DFT results

Q: What does r2SCAN meta-GGA give for Hf1 S4 Sr2 [Pbam] (-0.5% uniaxial strain along [010])?
A: The V/N is 24.9 Å³ per atom.

Q: What does HSE12s give for Al2 Cu2 Ga1 Ni1 Ti3 [Amm2]?
A: The V/N is 14.2 Å³ per atom.